Simulation summary

Task: estimate the DFT (r2SCAN) result for a neutral Sc vacancy in ScAuO3 in Cmmm (30-atom cell).
Answer: average outward displacement of the defect's nearest neighbors 0.182 Å and largest displacement of a host atom 0.311 Å

Task: estimate the r2SCAN+D3(BJ) result for a neutral S-on-Se antisite defect (S_Se) (site 3 of 7) in HfS₃Se₇Sn₄ in P3m1, No. 156 (45-atom cell).
Answer: average outward displacement of the defect's nearest neighbors -0.040 Å and largest displacement of a host atom 0.042 Å

Q: What does DFT (r2SCAN) give for a neutral Cu vacancy defect (Vac_Cu) in CaCu₂Zr in P4/mmm, No. 123 (32-atom cell)?
A: The average outward displacement of the defect's nearest neighbors is -0.036 Å and the largest displacement of a host atom is 0.051 Å.

Q: What does hybrid DFT (HSE06) give for a neutral Te vacancy (site 4 of 7) in CdZn6Te7 in R3m (42-atom cell)?
A: The average outward displacement of the defect's nearest neighbors is -0.045 Å and the largest displacement of a host atom is 1.196 Å.

Q: What does DFT (r2SCAN) give for a neutral Ga vacancy defect (Vac_Ga) (site 1 of 3) in ordered In₀.₄Ga₀.₆P₀.₆As₀.₄ in R3m, No. 160 (40-atom cell)?
A: The average outward displacement of the defect's nearest neighbors is -0.217 Å and the largest displacement of a host atom is 0.438 Å.

Task: estimate the DFT (r2SCAN) result for a neutral Mo vacancy (next to 4 Mo and 4 Nb) in Nb7Mo5 in Cmmm (24-atom cell).
Answer: average outward displacement of the defect's nearest neighbors -0.019 Å and largest displacement of a host atom 0.073 Å

Task: estimate the r2SCAN+D3(BJ) result for a neutral S-on-Se antisite defect (S_Se) in ordered HfS₁.₅Se₀.₅ in P3m1, No. 156 (24-atom cell).
Answer: average outward displacement of the defect's nearest neighbors -0.023 Å and largest displacement of a host atom 0.024 Å

Q: What does DFT (r2SCAN) give for a neutral Zn-on-Sn antisite defect (Zn_Sn) in ordered Cd₀.₅Zn₁.₅SnO₄ in R-3m, No. 166 (28-atom cell)?
A: The average outward displacement of the defect's nearest neighbors is 0.018 Å and the largest displacement of a host atom is 0.086 Å.